First-principles data

When the reaction CoCp(CO)2 → Co(C5H5)(CO)* + CO (neutral ligand's displacement) on beta-Si3N4 (0001) surface, 6.0 NH2/nm² + 6.0 NH/nm² (1.50 nm² supercell) is calculated with HSE06-D3(BJ)//r2SCAN+rVV10 (remark: not checked against measurements; a spin crossing wasn't calculated), the E_a,overall incl. desorption (largest energy increase from any state to a later one) is 1.27 eV.